First-principles data

Calculations on a Be atom occupying an Al lattice site in wurtzite AlN (space group P6₃mc) with DD-RSH-CAM yield a distance from the Be atom to its nearest neighbour, N (charge 0) of 1.72 Å, a displacement of the Be atom from the lattice site (charge 0) of 0.45 Å, a distance from the Be atom to its nearest neighbour, N (charge -1) of 1.83 Å and a displacement of the Be atom from the lattice site (charge -1) of 0.03 Å.

Calculations on a Be atom occupying a B lattice site in c-BN with DFT (r2SCAN) yield a distance from the Be atom to its nearest neighbour, N (charge 0) of 1.60 Å and a displacement of the Be atom from the lattice site (charge 0) of 0.15 Å.

With hybrid DFT (HSE06), we obtain for a Be atom occupying a B lattice site in Al₇BN₈ (space group Cm) (alloy with an ordered atomic arrangement) a distance from the Be atom to its nearest neighbour, N (charge 0) of 1.69 Å, a displacement of the Be atom from the lattice site (charge 0) of 0.44 Å, a distance from the Be atom to its nearest neighbour, N (charge -1) of 1.78 Å and a displacement of the Be atom from the lattice site (charge -1) of 0.01 Å.

Calculations on Be on Al's site in ScAl7N8 (space group Cm) (an ordered alloy, on the 2a site with 4 N neighbours at a mean 1.91 Å) with DFT (r2SCAN) yield a distance from the Be atom to its nearest neighbour, N (charge +1) of 1.76 Å, a displacement of the Be atom from the lattice site (charge +1) of 0.35 Å, a distance from the Be atom to its nearest neighbour, N (charge 0) of 1.69 Å and a displacement of the Be atom from the lattice site (charge 0) of 0.57 Å.